DFT results

Q: What does DFT-r2SCAN give for Sc₂RhCu (space group Pmma)?
A: The enthalpy of formation is -0.7 eV per atom.

Task: estimate the r²SCAN+U result for NaCrF₄ (space group P2₁/c).
Answer: total magnetic moment per atom 0.0 μ_B/atom

Task: estimate the DFT-r2SCAN result for LaNiAl₆ (space group P4/mmm).
Answer: average volume per atom 19 Å³ per atom

Q: What does Meep, on r²SCAN with the gap of HSE06 give for PbTi₃O₇ (space group P2₁/m)?
A: The zone efficiency of a planar lens at 532 nm is 53.5 %.

Q: What does DFT-r2SCAN give for the (110) surface of Zr3O3N2 (space group Cmcm)?
A: The valence band maximum below the vacuum level is 5.5 eV.

Task: estimate the DFT-r2SCAN result for KSn₂ (space group P6₃/mmc).
Answer: total magnetic moment per atom 0.0 μ_B/atom

Task: estimate the DFT-r2SCAN result for MgAl₂GeN₄ (space group I4̄2m).
Answer: ε_elec from r2SCAN 4.49

Task: estimate the r²SCAN's bands fitted to HSE06's (with spin-orbit coupling) result for MgHg2Se2S (space group Cmc21).
Answer: Eg of the adopted band structure in HSE06 with spin-orbit interaction 1.21 eV

Task: estimate the r²SCAN, from the optical spectrum result for SnAsTe₃ (space group R3m).
Answer: intraband plasma frequency 4.26 eV

Q: What does r²SCAN+U give for CaCu₂V₂O₈ (space group P1̄)?
A: The average volume per atom is 13 Å³ per atom.

Task: estimate the DFT-r2SCAN result for Mo₃Mn₃B₈ (space group Pmm2).
Answer: average volume per atom 9 Å³ per atom

Task: estimate the r²SCAN+rVV10 result for ScMg₂Sn (space group I4/mmm).
Answer: compression modulus 57 GPa

Task: estimate the DFT-r2SCAN result for Ti₆C₄As (space group Cmcm).
Answer: compression modulus 204 GPa

Task: estimate the DFT-HSE06 result for Mg2OTe (space group Pmmn) (temperature: 300).
Answer: lattice thermal conductivity along the most conductive direction at 300 K from the Boltzmann transport equation with HSE06 5.52 W m⁻¹ K⁻¹, isotopically pure mean κL at 300 K (HSE06, BTE) 4.42 W m⁻¹ K⁻¹, proportion of heat-carrying phonon scattering due to 4-phonon interactions at 300 K (Peierls-Boltzmann equation, HSE06 hybrid functional) 16.4 %, phonon mean free path at 50% cumulative lattice thermal conductivity at 300 K (BTE, HSE06) 8.2 nm, lattice contribution to the a-axis thermal conductivity at 300 K (HSE06 + BTE) 4.55 W m⁻¹ K⁻¹ and lattice thermal conductivity κb at 300 K from HSE06 BTE calculations 5.52 W m⁻¹ K⁻¹

Q: What does DFT-r2SCAN give for Zn3BeSe4 (space group P-43m)?
A: The electron Fröhlich coupling constant α is 0.415, the Fröhlich polaron binding energy for electrons is 14.7 meV, the large-polaron mass m_pol (electrons) is 0.174 m_e, the Fröhlich coupling constant for holes is 0.91, the Fröhlich polaron binding energy for holes is 32.6 meV and the phonon-renormalized hole mass (Fröhlich polaron) is 0.950 m_e.

Q: What does DFT-r2SCAN give for TaRuB (space group Pmma)?
A: The average volume per atom is 12 Å³ per atom.

Q: What does DFT-r2SCAN give for ScZrAs₂ (space group I4₁/amd)?
A: The average volume per atom is 20 Å³ per atom.

Task: estimate the r²SCAN+rVV10 with the gap of HSE06, with independent particles result for Cs₂Bi₈Se₁₃ (space group P2₁/m).
Answer: imaginary refractive index k of the film at 193 nm 1.34 and film refractive index at 193 nm 0.97

Task: estimate the DFT-r2SCAN result for Lu₂BeO₄ (space group Pnma).
Answer: enthalpy of formation -3.6 eV per atom

Q: What does DFT-r2SCAN give for the (0001) surface of TlTiSbO6 (space group P312) (remark: may be polar)?
A: The surface energy is 1.5 J/m².

Q: What does DFT-HSE06 give for Ba₂SrSeO₆ (space group Fm3̄m)?
A: The lattice thermal conductivity along the most conductive direction at 300 K from the Boltzmann transport equation with HSE06 is 2.58 W m⁻¹ K⁻¹.

Task: estimate the DFT-r2SCAN result for Al₁₀Si₂O₁₉ (space group Pm).
Answer: maximum directional lattice thermal conductivity at 300 K from the Boltzmann transport equation with r2SCAN 35.48 W m⁻¹ K⁻¹

Q: What does DFT-HSE06 give for Cu₂Ga₂Te₃S (space group C2)?
A: The computed minimum vertical gap between the valence and conduction bands is 1.48 eV.

Q: What does r²SCAN, from the optical spectrum give for NiAs-type nickel bismuthide?
A: The intraband plasma frequency is 6.42 eV.

Q: What does DD-r²SCANH give for ordered Sc₀.₅Al₀.₅N (space group Pmc2₁)?
A: The excess of the smallest direct bandgap over the fundamental bandgap at the DD-r2SCANH level is 0.02 eV.

Q: What does DFT-r2SCAN give for 9R Li (space group R-3m)?
A: The phonon contribution to the resistivity at T = 300 K along the best-conducting axis is 8.72 micro-ohm cm.

Q: What does DFT-r2SCAN give for NpNi₄Pt (space group F4̄3m) (remark: the magnetic order is undecided)?
A: The total magnetic moment per atom is 0.2 μ_B/atom.

Task: estimate the Ziman's formula (on r²SCAN's electron-phonon coupling, with PBEsol's spin-orbit correction) result for NiAuSn₂ (space group P3̄m1).
Answer: temperature coefficient of the phonon-limited resistivity at 300 K (r2SCAN, with any spin-orbit correction) 0.349 % per K

Task: estimate the TASK result for Hf₃Ni₃Sb₄ (space group I4̄3d).
Answer: computed offset of the lowest direct gap above the band gap from the TASK meta-GGA 0.17 eV

Q: What does DFT-r2SCAN give for C14 zirconium dialuminide (space group P6₃/mmc)?
A: The total magnetic moment per atom is 0.0 μ_B/atom.

Q: What does DFT-HSE06 give for Pr₃TbO₆ (space group R3̄)?
A: The lattice thermal conductivity along the most conductive direction at 300 K from the Boltzmann transport equation with HSE06 is 9.34 W m⁻¹ K⁻¹.

Q: What does DFT-HSE06 give for Sr₂LaAgF₈ (space group I4/mmm)?
A: The computed minimum vertical gap between the valence and conduction bands is 5.61 eV.